DFT results

CW2 (Pbcn) was studied in SCAN+rVV10, where its density of states within about 0.4 eV of the Fermi level equals 0.456 states/eV per atom.
Within PET-OMat-S (machine-learned potential), ordered Hf2Al0.5Ga0.5N (P2/m) is found to have a volume of 15.7 Å³/atom.